1. amorphous InGaZnO4, O atom (bonded to 1 In and 3 Zn at 1.96 to 2.17 Å), defect-free, quenched sample 6: r2SCAN (remark: such values missed their lab check; a learned potential made the glass) C_Q (e²qQ/h) of ¹⁷O -1.27 MHz, quadrupolar asymmetry parameter η_Q 0.87